Simulation summary

an extra H atom in amorphous MoN, mean over cells, without zero-point energy; PBEsol on rescaled r²SCAN geometries (remark: not checked against measurements; a learned potential made the glass); solution energy at the most stable site (per atom, from H2 gas) -0.48 eV
bare Mo(110) slab, MoO2Cl2 adsorbed on a full inhibitor layer of diethyl sulfide (bound by Et2S → C2H5S* + C2H5*; 2.6 per nm²), 1.54 nm² cell; transition-state theory on optB88-vdW//r²SCAN+rVV10 (remark: not checked against measurements; the inhibitors move aside, over an unknown barrier; with estimated vibrations); Arrhenius activation energy of molecular desorption (400 °C) 3.37 eV; log10 of the rate constant of molecular desorption in s⁻¹ (250 °C) -14.4; log10 of the rate constant of molecular desorption in s⁻¹ (400 °C) -7.1; log10 of the rate constant of molecular desorption in s⁻¹ (550 °C) -2.5